DFT results

r2SCAN run on regular Si-O bond near the interface of monoclinic HfO2(001) on amorphous SiO2, 0.6 Å into the amorphous SiO2 from interface 1, total charge 0, reaction: Si-O + H2 → Si-H + H-O (remark: one path at one site in one model; the bonds that change differ from those named; may include a change elsewhere in the stack; not checked against measurements) finished: energy of the initial state relative to the neutral site alone and H2 in the gas = -0.03 eV, energy of the final state relative to the neutral site alone and H2 in the gas = 1.04 eV
HISS run on O vacancy in the vicinity of the a-In₃GaZn₂O₈/a-Al₂O₃ interface, 0.6 Å into the amorphous In3GaZn2O8 from interface 2, total charge 0, reaction: the O vacancy + H2 → 2 H on its cations (remark: one path at one site in one model; an end point may not be fully relaxed; not checked against measurements) finished: energy of the initial state relative to the neutral site alone and H2 in the gas = 0.58 eV, energy of the transition state relative to the neutral site alone and H2 in the gas = 1.26 eV
r²SCAN+rVV10 run on a regular In-O bond near the interface of amorphous HfO2 on amorphous In3GaZn2O8, 2.3 Å into the amorphous In3GaZn2O8 from interface 1, total charge 0, reaction: In-O + H2 → In-H + H-O (remark: one path at one site in one model; the bonds that change differ from those named; not checked against measurements) finished: energy of the initial state relative to the neutral site alone and H2 in the gas = 0.30 eV, energy of the transition state relative to the neutral site alone and H2 in the gas = 1.38 eV, energy of the final state relative to the neutral site alone and H2 in the gas = 0.98 eV
HSE06 run on a regular In-O bond near the interface of amorphous HfO2 on amorphous InGaZn4O7, 0.7 Å into the amorphous InGaZn4O7 from interface 2, total charge 0, reaction: In-O + H2 → In-H + H-O (remark: one path at one site in one model; not checked against measurements) finished: energy of the initial state relative to the neutral site alone and H2 in the gas = 0.22 eV, energy of the transition state relative to the neutral site alone and H2 in the gas = 1.66 eV, energy of the final state relative to the neutral site alone and H2 in the gas = 0.23 eV
HISS run on S vacancy near the interface between amorphous SiO₂ and monolayer MoS₂, SiO₂ on top, 1.5 Å into the monolayer MoS2 from interface 1, total charge 0, reaction: the S vacancy + H2 → 2 H on its cations (remark: one path at one site in one model; not checked against measurements) finished: energy of the initial state relative to the neutral site alone and H2 in the gas = -0.05 eV, energy of the final state relative to the neutral site alone and H2 in the gas = -0.35 eV
r²SCAN+rVV10 run on regular Si-O bond near the interface of SiO2 on Si(001), 0.7 Å into the amorphous SiO2 from interface 1, total charge 0, reaction: among the atoms of Si-O + H2, a step that breaks H-H and forms Si-H and O-H (remark: one path at one site in one model; not checked against measurements) finished: energy of the initial state relative to the neutral site alone and H2 in the gas = 0.17 eV, energy of the final state relative to the neutral site alone and H2 in the gas = 1.87 eV
r2SCAN run on ordinary Ga–O bond in the vicinity of the interface of amorphous HfO₂ on amorphous InGa₃Zn₂O₈, 1.6 Å into the amorphous InGa3Zn2O8 from interface 2, total charge 0, reaction: among the atoms of Ga-O + H2, a step that breaks Ga-O, In-O, In-O, Hf-O, Hf-H and H-H and forms In-H, O-Hf and O-H (remark: one path at one site in one model; the reactants have a lower arrangement; not checked against measurements) finished: energy of the initial state relative to the neutral site alone and H2 in the gas = 0.85 eV
HSE06 run on O vacancy in the vicinity of the a-SiO₂/a-ZrO₂ interface, 1.2 Å into the amorphous ZrO2 from interface 1, total charge 0, reaction: the O vacancy + H2 → 2 H on its cations (remark: one path at one site in one model; the bonds that change differ from those named; the H2 is bound to the site; may include a change elsewhere in the stack; not checked against measurements) finished: energy of the initial state relative to the neutral site alone and H2 in the gas = 0.45 eV, energy of the transition state relative to the neutral site alone and H2 in the gas = 0.57 eV, energy of the final state relative to the neutral site alone and H2 in the gas = -1.05 eV
HSE06 run on ordinary Zn–O bond in the vicinity of the interface of amorphous HfO₂ on amorphous InGaZnO₄, 0.4 Å into the amorphous HfO2 from interface 1, total charge 0, reaction: Zn-O + H2 → Zn-H + H-O (remark: one path at one site in one model; the reactants have a lower arrangement; not checked against measurements) finished: energy of the initial state relative to the neutral site alone and H2 in the gas = 1.50 eV
RPBE run on regular Hf-O bond near the interface of amorphous HfO2 on monolayer WS2, 2.2 Å into the amorphous HfO2 from interface 1, total charge 0, reaction: Hf-O + H2 → Hf-H + H-O (remark: one path at one site in one model; not checked against measurements) finished: energy of the initial state relative to the neutral site alone and H2 in the gas = 0.95 eV, energy of the transition state relative to the neutral site alone and H2 in the gas = 1.47 eV, energy of the final state relative to the neutral site alone and H2 in the gas = 1.38 eV
RPBE run on ordinary In–O bond in the vicinity of the interface of amorphous Al₂O₃ on amorphous InGaZnO₄, 3.3 Å into the amorphous InGaZnO4 from interface 2, total charge 0, reaction: In-O + H2 → In-H + H-O (remark: one path at one site in one model; may include a change elsewhere in the stack; not checked against measurements) finished: energy of the initial state relative to the neutral site alone and H2 in the gas = 0.67 eV, energy of the transition state relative to the neutral site alone and H2 in the gas = 1.68 eV
HISS run on O vacancy near the SiO₂/4H-SiC interface on the polar basal-plane faces, 5.2 Å into the amorphous SiO2 from interface 1, the Si face, (0001), of 4H-SiC against SiO2, total charge 0, reaction: Si-Si + H2 → Si-H + H-Si (remark: one path at one site in one model; not checked against measurements) finished: energy of the initial state relative to the neutral site alone and H2 in the gas = 0.09 eV, energy of the transition state relative to the neutral site alone and H2 in the gas = 2.17 eV, energy of the final state relative to the neutral site alone and H2 in the gas = -1.53 eV